Formula	Method	Energy barrier for the hop [eV]
Si migration along O-Si⁴⁺-O at the Si(001)/SiO2 interface under +0.7% strain (model A, around site 8, Si-O-Si angles 134° and 125°)	HSE06 (VASP, on relaxed structures, cutoff ev: 600, fock grid: Normal, force limit: 0.015)	0.63
sulfur jump along Si(IV)-O-Si(IV) in amorphous SiO2 model A (across bridge 28, Si-O-Si bond angle of 140°)	HSE06 (CP2K, on relaxed structures, arrangements: 3, test path: True)	0.78
B hopping along Si²⁺-O-Si³⁺ at a Si(001)/SiO2 interface, model B (across 24: Si-O-Si 152°) with charge +1	PET-MAD (a learned potential)	0.77
Ge hopping along Si¹⁺-Si¹⁺-O at a Si(110)/SiO2 interface, model A (entry 30: Si-Si 2.36 Å, Si-O-Si 143°)	HSE06	0.68
P hopping along Si³⁺-O-Si⁴⁺ at a Si(110)/SiO2 interface, model A (across 19: Si-O-Si 143°) at +3.5% strain	HSE06 (VASP, on relaxed structures, force limit: 0.12, test path: True)	0.21
O hopping along O-Si⁴⁺-O in amorphous SiO2, model C (around 60: Si-O-Si 131° and 129°)	HSE06 (CP2K, on a learned potential's structure, auxiliary basis: admm-tz2p)	2.84
H jump along Si⁰–Si³⁺–O at Si(110)/SiO2 (model H, entry 52, d_Si–Si = 2.31 Å, θ_Si–O–Si = 146°)	HSE06 (CP2K, on a learned potential's structure, mesh: 2)	1.41
silicon diffusion via Si¹⁺-Ge-O (Ge on an interface Si¹⁺ site) at the SiO2/Si(111) interface (model A, entry 16, Si-Si bond length 2.30 Å, Si-O-Si bond angle 135°)	r2SCAN (VASP, relaxed, mesh: 3, spin orbit: False)	2.34
As hopping along Si¹⁺-Si²⁺-O at a thick rough Si(001)/SiO2 interface, model A (entry 16: Si-Si 2.37 Å, Si-O-Si 136°)	PET-MAD (a learned potential)	1.92
single Ge diffusion step at +4.0% strain across the O–C–O unit, with C in place of Si(IV), at the SiO2-on-Si(110) boundary (structural model A, around site 12, 131° and 129° Si–O–Si bridges)	r2SCAN (VASP, relaxed, arrangements: 3, test path: True)	2.27
gallium diffusion via Si⁰-Si³⁺-O in the rough Si(001)/SiO2 interface model (entry 2, d(Si-Si) = 2.27 Å, ∠Si-O-Si = 124°) with a net charge of +1	HSE06 (VASP, on relaxed structures, cutoff ev: 520, spin orbit: False, test path: True)	4.11
C migrating along the Si⁰–Si³⁺–O path at the Si(110)/SiO2 interface (model A, entry 62, Si–Si distance 2.34 Å, Si–O–Si angle 150°) under -3.5% strain	r2SCAN (VASP, relaxed, arrangements: 3, test path: True)	3.63
fluorine jump across the O–Si(IV)–O unit at site 33 (Si–O–Si angles of 121° and 164°) in model E of amorphous SiO2 with total charge -1	HSE06 (VASP, on relaxed structures, mesh: 1, repeats: 2x1x1)	1.82
Se hopping along Si⁴⁺-N(for O)-Si⁴⁺ in amorphous SiO2, model B (across 1: Si-O-Si 114°) at -2.1% strain	HSE06 (VASP, on relaxed structures, arrangements: 3, spin orbit: False, test path: True)	0.62